Calculated properties

Compound; Space group; Case; Theory; Remark; Substitution energy E_sub [eV]
Ga3AsP2; #4; point defect Si(Ga) (site 2 of 3), 1/12 substitution; rSCAN; doubtful: it includes the strain energy of another functional's geometry; 1.5
Sc4InN5; #12; point defect O(N) (next to 2 In and 4 Sc), 1/15 substitution; DFT-PBE; -; -2.8
In2Ga4PSb5; #6; point defect Ge(Sb) (site 2 of 5), 1/10 substitution; PET-MAD-S 1.6 (machine-learned potential); -; 0.4
AlCu; #166; point defect Ag(Cu), 1/16 substitution; DFT-PBE; doubtful: it includes the strain energy of another functional's geometry; 0.3
Ga2Al2As3Sb; #5; point defect P(As) (site 1 of 2), 1/12 substitution; DFT-r2SCAN; doubtful: it includes the strain energy of another functional's geometry; -0.1
Pb2NbTiO6; #123; point defect Ta(Ti), 1/4 substitution; DFT (LDA); doubtful; 1.1
Ge2Si; Pmn21; Sb substituting for Ge (next to 3 Ge and 1 Si), 1 in 16; PET-OMat-S (machine-learned potential); -; 0.7
NbTa3O8; #123; point defect Sc(Nb), 1/4 substitution; PET-MAD-S 1.6 (machine-learned potential); -; -4.6